First-principles data

Compound  Case  Theory  Remark  Result
Si-N cleavage reaction in the SiN_x wet etch by aqueous NH<sub>3</sub> (model cluster Si(NH<sub>2</sub>)<sub>3</sub>-NH<sub>2</sub>)  with 3 extra explicit water molecules and 1 M etchant, via an associative route  DLPNO-CCSD(T)/CBS//B3LYP-D4 plus ωB97M-V/SMD solvation  this method missed its lab check; the change with temperature is unreliable; ωB97M-V's Si-N barriers are far below those from measured etch rates  log10 of the Eyring rate per bond in s⁻¹ (80 °C, 1 mol/L of etchant) -0.3
aqueous acid attack by H<sub>3</sub>O⁺ on cluster-modeled WO<sub>3</sub> (WO<sub>2</sub>(OH)-OWO<sub>2</sub>OH) with hydrolytic W-O bond rupture  6 more waters included explicitly, 1 mol dm⁻³ etchant, proceeds by hydrolysis  PBE0-D3(BJ)/SMD//B3LYP-D4  this method missed its lab check; the change with temperature is unreliable; the metal has fewer neighbors than in many solids, so may react far more easily than its film; the metal may hold too few waters; ωB97M-V's barriers on metals are below measured ones; forms with a further bridge, which can be much lower, were left out  log10 of the Eyring rate per bond in s⁻¹ (80 °C, 1 mol/L of etchant) 5.4; log10 of the Eyring rate per bond in s⁻¹ (160 °C, 1 mol/L of etchant) 6.8
Si-H bond oxidation by aqueous peracetic acid (Si cluster model SiH(SiH<sub>3</sub>)F-H)  3 more waters included explicitly, 1 mol dm⁻³ etchant, oxidation proceeds stepwise  PBE0-D3(BJ)/SMD//B3LYP-D4  this method missed its lab check; the change with temperature is unreliable  log10 of the Eyring rate per bond in s⁻¹ (80 °C, 1 mol/L of etchant) 1.3
aqueous cleavage of the Ge-Si bond of GeH2-Si on an edge of a ten-atom cage cut from silicon and capped with H, as on a (100) face, with Si elsewhere (a cluster model of SiGe) by F⁻  3 additional explicit water molecules, 1 M etchant, direct pathway without adduct formation  LC-ωPBE-D3(BJ)/SMD//B3LYP-D4  this method missed its lab check; the change with temperature is unreliable; ωB97M-V's barriers for Ge and SiGe are far above those from measured etch rates  log10 of the Eyring rate per bond in s⁻¹ (80 °C, 1 mol/L of etchant) -14.7
Si–Si backbond rupture by NH<sub>2</sub>O⁻ in an aqueous medium at a Si(100) site modeled as Si(OH)<sub>2</sub>-Si on an edge of a Si10 cage with H termination  with 3 extra explicit water molecules and 1 M etchant, via an associative route  ωB97M-V/C-PCM//B3LYP-D4  this method missed its lab check; the change with temperature is unreliable  log10 of the Eyring rate per bond in s⁻¹ (80 °C, 1 mol/L of etchant) 6.3
NH<sub>3</sub>-mediated oxidation of the Si-H linkage of cluster Si(GeH<sub>3</sub>)<sub>3</sub>-H (SiGe model) by H<sub>2</sub>O<sub>2</sub> in H2O  extra explicit H2O: 3, etchant: 1 M and preassociated, oxidation: multistep  LC-ωPBE-D3(BJ)/SMD//B3LYP-D4  this method missed its lab check; the change with temperature is unreliable  log10 of the Eyring rate per bond in s⁻¹ (80 °C, 1 mol/L of preassociated etchant) -10.1
aqueous cleavage of the Si-As bond of SiH2(OH)-AsH2 (a cluster model of arsenic-doped silicon) by acid hydrolysis with H3O⁺  with 3 extra explicit water molecules and 1 M etchant, via an associative route  LC-ωPBE-D3(BJ)/SMD//B3LYP-D4  this method missed its lab check; the change with temperature is unreliable; probably too high, as the hydronium must stay beside the bond  log10 of the Eyring rate per bond in s⁻¹ (80 °C, 1 mol/L of etchant) -0.1; log10 of the Eyring rate per bond in s⁻¹ (160 °C, 1 mol/L of etchant) 0.5
Si-N cleavage reaction in the SiN_x wet etch by aqueous H<sub>3</sub>PO<sub>4</sub> (model cluster Si(NH<sub>2</sub>)<sub>3</sub>-NH<sub>2</sub>)  with 6 extra explicit water molecules and 1 M etchant, via an associative route  r2SCAN-D4/SMD//B3LYP-D4  this method missed its lab check; the change with temperature is unreliable; ωB97M-V's Si-N barriers are far below those from measured etch rates  log10 of the Eyring rate per bond in s⁻¹ (80 °C, 1 mol/L of etchant) 6.2; log10 of the Eyring rate per bond in s⁻¹ (160 °C, 1 mol/L of etchant) 7.8
the aqueous cleavage of the Si-O bond of Si(OSi(OH)3)F2-OSi(OH)3 (a cluster model of SiO2) by acid hydrolysis with H3O⁺  3 further explicit waters, etchant at 1 mol/L, associative path  r2SCAN-D4/SMD//B3LYP-D4  this method missed its lab check; the change with temperature is unreliable; probably too high, as the hydronium must stay beside the bond  log10 of the Eyring rate per bond in s⁻¹ (80 °C, 1 mol/L of etchant) 0.6; log10 of the Eyring rate per bond in s⁻¹ (160 °C, 1 mol/L of etchant) 0.7
aqueous hydrolysis of the Si-N bond of Si(OSiH<sub>3</sub>)(NH<sub>2</sub>)<sub>2</sub>-NHSiH<sub>3</sub> (SiON cluster model) assisted by H<sub>3</sub>PO<sub>4</sub>  with 3 extra explicit water molecules and 1 M etchant, via an associative route  ωB97M-V/C-PCM//B3LYP-D4  this method missed its lab check; the change with temperature is unreliable; probably overstates the barrier, as another protonated group would leave first; another of the molecules may react from a side branch more easily; ωB97M-V's Si-N barriers are far below those from measured etch rates  log10 of the Eyring rate per bond in s⁻¹ (80 °C, 1 mol/L of etchant) 2.7; log10 of the Eyring rate per bond in s⁻¹ (160 °C, 1 mol/L of etchant) 4.4
aqueous cleavage of the Si-O bond of Si-OH at a corner of the cube Si8O12, whose other corners bear H (a cluster model of SiO2) by HF2⁻  with 3 extra explicit water molecules and 1 M etchant, via an associative route  PBE0-D3(BJ)/SMD//B3LYP-D4  this method missed its lab check; the change with temperature is unreliable  log10 of the Eyring rate per bond in s⁻¹ (80 °C, 1 mol/L of etchant) 2.0
cleavage of the Ge-H bond of GeH<sub>2</sub>(GeH<sub>3</sub>)-H (a cluster model of germanium) by HF<sub>2</sub>⁻ with NH<sub>4</sub>⁺ in aqueous solution  direct mechanism with no adduct intermediate, 3 additional explicit waters, preformed etchant complex at 1 mol/L  LC-ωPBE-D3(BJ)/SMD//B3LYP-D4  this method missed its lab check; the change with temperature is unreliable; ωB97M-V's barriers for Ge and SiGe are far above those from measured etch rates  log10 of the Eyring rate per bond in s⁻¹ (80 °C, 1 mol/L of preassociated etchant) -7.8
Si–N bond cleavage by F⁻ in the silicon nitride cluster model Si(NH<sub>2</sub>)F<sub>2</sub>-N(SiH<sub>3</sub>)<sub>2</sub> in aqueous solution  with 3 extra explicit water molecules and 1 M etchant, via an associative route  ωB97M-V/C-PCM//B3LYP-D4  this method missed its lab check; the change with temperature is unreliable; probably overstates the barrier, as another protonated group would leave first; ωB97M-V's Si-N barriers are far below those from measured etch rates  log10 of the Eyring rate per bond in s⁻¹ (80 °C, 1 mol/L of etchant) 1.8
aqueous reaction Si(NHSiH<sub>3</sub>)(OH)<sub>2</sub>-NHSiH<sub>3</sub> + H<sub>3</sub>PO<sub>4</sub> + H<sub>3</sub>O⁺ (Si–N cleavage, silicon nitride cluster model)  with 3 extra water molecules treated explicitly, 1 mol L⁻¹ preassembled etchant, via an associative pathway  PBE0-D3(BJ)/SMD//B3LYP-D4  this method missed its lab check; the change with temperature is unreliable; ωB97M-V's Si-N barriers are far below those from measured etch rates  log10 of the Eyring rate per bond in s⁻¹ (80 °C, 1 mol/L of preassociated etchant) 6.5; log10 of the Eyring rate per bond in s⁻¹ (160 °C, 1 mol/L of preassociated etchant) 5.6
the aqueous cleavage of the Si-N bond of Si(NH2)2(OH)-NHSiH3 (a cluster model of silicon nitride) by OH⁻  6 further explicit waters, etchant at 1 mol/L, associative path  r2SCAN-D4/SMD//B3LYP-D4  this method missed its lab check; the change with temperature is unreliable; ωB97M-V's Si-N barriers are far below those from measured etch rates  log10 of the Eyring rate per bond in s⁻¹ (80 °C, 1 mol/L of etchant) 4.3
aqueous acid attack by H<sub>3</sub>O⁺ on cluster-modeled Sc<sub>2</sub>O<sub>3</sub> (Sc(OH)<sub>2</sub>(H<sub>2</sub>O)-OSc(OH)<sub>2</sub>(H<sub>2</sub>O)) with hydrolytic Sc-O bond rupture  3 more waters included explicitly, 1 mol dm⁻³ etchant, proceeds by hydrolysis  LC-ωPBE-D3(BJ)/SMD//B3LYP-D4  this method missed its lab check; the change with temperature is unreliable; the metal has fewer neighbors than in many solids, so may react far more easily than its film; the metal may hold too few waters; ωB97M-V's barriers on metals are below measured ones; forms with a further bridge, which can be much lower, were left out  log10 of the Eyring rate per bond in s⁻¹ (80 °C, 1 mol/L of etchant) 5.9; log10 of the Eyring rate per bond in s⁻¹ (160 °C, 1 mol/L of etchant) 7.0
Si–O bond cleavage in the silicon oxynitride cluster model Si(OSiH<sub>3</sub>)<sub>2</sub>(NH<sub>2</sub>)-OSiH<sub>3</sub> by H<sub>3</sub>PO<sub>4</sub> in aqueous solution  with 3 extra explicit water molecules and 1 M etchant, via an associative route  LC-ωPBE-D3(BJ)/SMD//B3LYP-D4  this method missed its lab check; probably overstates the barrier, as another protonated group would leave first; rough, as its top isn't a saddle  log10 of the Eyring rate per bond in s⁻¹ (25 °C, 1 mol/L of etchant) 4.0
aqueous Si-C bond cleavage of SiF<sub>3</sub>-CH=CH<sub>2</sub> by HF<sub>2</sub>⁻ (cluster model of an as-deposited or plasma-treated low-k film)  with 3 extra explicit water molecules and 1 M etchant, via an associative route  ωB97M-V/C-PCM//B3LYP-D4  this method missed its lab check; the change with temperature is unreliable  log10 of the Eyring rate per bond in s⁻¹ (80 °C, 1 mol/L of etchant) -1.0
Si-Cl bond cleavage in Si(SiH<sub>3</sub>)<sub>3</sub>-Cl (cluster model of halogen-etched Si) by aqueous OH⁻  3 additional explicit water molecules, 1 M etchant, direct pathway without adduct formation  LC-ωPBE-D3(BJ)/SMD//B3LYP-D4  this method missed its lab check; the change with temperature is unreliable  log10 of the Eyring rate per bond in s⁻¹ (80 °C, 1 mol/L of etchant) 5.5
the aqueous cleavage of the Si-C bond of SiF3-CH2CH2SiH3 (a cluster model of SiC or SiCO) by OH⁻  3 further explicit waters, etchant at 1 mol/L, associative path  DLPNO-CCSD(T)/CBS//B3LYP-D4 plus ωB97M-V/SMD solvation  this method missed its lab check; the change with temperature is unreliable  log10 of the Eyring rate per bond in s⁻¹ (80 °C, 1 mol/L of etchant) -9.6
Si-H bond oxidation by HO<sub>2</sub>⁻ in water (Si cluster model SiH(SiH<sub>3</sub>)(OH)-H)  3 more waters included explicitly, 1 mol dm⁻³ etchant, oxidation proceeds stepwise  PBE0-D3(BJ)/SMD//B3LYP-D4  this method missed its lab check; the change with temperature is unreliable  log10 of the Eyring rate per bond in s⁻¹ (80 °C, 1 mol/L of etchant) 5.1
B–N bond breaking in the BN model cluster B(NH<sub>2</sub>)<sub>2</sub>–NHB(NH<sub>2</sub>)<sub>2</sub> by H<sub>3</sub>PO<sub>4</sub> in water  with 3 extra explicit water molecules and 1 M etchant, via an associative route  PBE0-D3(BJ)/SMD//B3LYP-D4  this method missed its lab check; the change with temperature is unreliable; probably overstates the barrier, as another protonated group would leave first  log10 of the Eyring rate per bond in s⁻¹ (80 °C, 1 mol/L of etchant) 5.3; log10 of the Eyring rate per bond in s⁻¹ (160 °C, 1 mol/L of etchant) 6.8
H<sub>3</sub>PO<sub>4</sub>-induced Ge–F bond rupture in Ge(OH)<sub>3</sub>-F in aqueous media  with 3 extra explicit water molecules and 1 M etchant, via an associative route  ωB97M-V/C-PCM//B3LYP-D4  this method missed its lab check; the change with temperature is unreliable  log10 of the Eyring rate per bond in s⁻¹ (80 °C, 1 mol/L of etchant) 4.3
aqueous cleavage of the Si-O bond of Si(OH)3-OAs(OH)2 (a cluster model of arsenic-doped oxide) by OH⁻ with N(CH3)4⁺  with 3 extra water molecules treated explicitly, 1 mol L⁻¹ preassembled etchant, via an associative pathway  LC-ωPBE-D3(BJ)/SMD//B3LYP-D4  this method missed its lab check; the change with temperature is unreliable  log10 of the Eyring rate per bond in s⁻¹ (80 °C, 1 mol/L of preassociated etchant) 6.5
neutral aqueous hydrolysis of In(OH)<sub>2</sub>(H<sub>2</sub>O)–PH<sub>2</sub> (a cluster mimicking InP) at the In–P bond  neat H₂O, hydrolytic route, 4 added explicit H₂O  ωB97M-V/C-PCM//B3LYP-D4  this method missed its lab check; the change with temperature is unreliable; the metal has fewer neighbors than in many solids, so may react far more easily than its film; the metal may hold too few waters; ωB97M-V's barriers on metals are below measured ones  log10 of the Eyring rate per bond in s⁻¹ (80 °C, in pure water) -3.4; log10 of the Eyring rate per bond in s⁻¹ (160 °C, in pure water) -1.0
aqueous cleavage of the Sn-O bond of Sn(OH)3-OGa(OH)2(H2O) (a cluster model of an oxide of In, Ga, Zn or Sn, such as IGZO or ITO) by HF with H3O⁺  3 additional explicit water molecules, 1 M preassociated etchant, incoming ligand binds to the metal first  LC-ωPBE-D3(BJ)/SMD//B3LYP-D4  this method missed its lab check; the change with temperature is unreliable; the metal has fewer neighbors than in many solids, so may react far more easily than its film; the metal may hold too few waters; ωB97M-V's barriers on metals are below measured ones; forms with a further bridge, which can be much lower, were left out  log10 of the Eyring rate per bond in s⁻¹ (80 °C, 1 mol/L of preassociated etchant) 4.1
Si-O bond-breaking step in wet etching of Al silicate by aqueous HF plus H<sub>3</sub>O⁺ (cluster model SiF<sub>3</sub>-OAl(OH)<sub>2</sub>(H<sub>2</sub>O))  with 3 extra water molecules treated explicitly, 1 mol L⁻¹ preassembled etchant, via an associative pathway  PBE0-D3(BJ)/SMD//B3LYP-D4  this method missed its lab check; the change with temperature is unreliable; the metal has fewer neighbors than in many solids, so may react far more easily than its film; the metal may hold too few waters; forms with a further bridge, which can be much lower, were left out  log10 of the Eyring rate per bond in s⁻¹ (80 °C, 1 mol/L of preassociated etchant) 6.0
breaking of the silicon-silicon bond in SiH<sub>2</sub>F-SiH<sub>3</sub> (a molecular model of silicon) by the F⁻ ion in water  with 3 extra explicit water molecules and 1 M etchant, via an associative route  ωB97M-V/C-PCM//B3LYP-D4  this method missed its lab check; the change with temperature is unreliable; rough, as its top isn't a saddle  log10 of the Eyring rate per bond in s⁻¹ (80 °C, 1 mol/L of etchant) 4.0
cleavage of the Si–O bond in the Sn silicate model cluster SiF<sub>3</sub>-OSn(OH)<sub>3</sub> by aqueous HF<sub>2</sub>⁻  with 3 extra explicit water molecules and 1 M etchant, via an associative route  r2SCAN-D4/SMD//B3LYP-D4  this method missed its lab check; the change with temperature is unreliable; another path, with a much lower barrier, may be taken instead; the metal has fewer neighbors than in many solids, so may react far more easily than its film; the metal may hold too few waters; forms with a further bridge, which can be much lower, were left out  log10 of the Eyring rate per bond in s⁻¹ (80 °C, 1 mol/L of etchant) 8.8
aqueous cleavage of the Si-O bond of Si(OH)3-OC(O)CH3 (a cluster model of deposited SiO2) by water  +3 explicit H2O, pure H2O, associative  r2SCAN-D4/SMD//B3LYP-D4  this method missed its lab check; the change with temperature is unreliable; rough, as its top isn't a saddle  log10 of the Eyring rate per bond in s⁻¹ (80 °C, in pure water) 6.5; log10 of the Eyring rate per bond in s⁻¹ (160 °C, in pure water) 6.1
wet-etch step in which HF, together with H<sub>3</sub>PO<sub>4</sub>, breaks the Si-O bond of Si(OH)F<sub>2</sub>-OH in water  with 3 extra water molecules treated explicitly, 1 mol L⁻¹ preassembled etchant, via an associative pathway  PBE0-D3(BJ)/SMD//B3LYP-D4  this method missed its lab check; the change with temperature is unreliable  log10 of the Eyring rate per bond in s⁻¹ (80 °C, 1 mol/L of preassociated etchant) 6.1; log10 of the Eyring rate per bond in s⁻¹ (160 °C, 1 mol/L of preassociated etchant) 5.5
Si–Si scission by aqueous NH<sub>4</sub>⁺/HF<sub>2</sub>⁻ in SiH(OH)<sub>2</sub>-SiH<sub>3</sub> (Si cluster model)  with 3 extra water molecules treated explicitly, 1 mol L⁻¹ preassembled etchant, via an associative pathway  DLPNO-CCSD(T)/CBS//B3LYP-D4 plus ωB97M-V/SMD solvation  this method missed its lab check; the change with temperature is unreliable  log10 of the Eyring rate per bond in s⁻¹ (80 °C, 1 mol/L of preassociated etchant) 1.5